DFT results

compound, system, theory, remark, ionisation energy I of the surface with negative bound charge [eV], EA of the positively polarized surface [eV], electron affinity (negative polarization face) [eV], calculated E_gap (counting any surface states) [eV]
free-standing (001) slab of polar orthorhombic (Pca21) Hf0.5Zr0.5O2 with 6 cation layers, "polar axis c, Hf and Zr in alternate planes, with 1 × (3 O replaced by 2 N) on each face per 26 Å² cell, faces named by its polarization as cut", r2SCAN+rVV10, "not checked against measurements; the film left that phase as it relaxed, and what it became depends on the search; the k-mesh can miss a band edge", 5.41, 4.01, 2.56, 2.86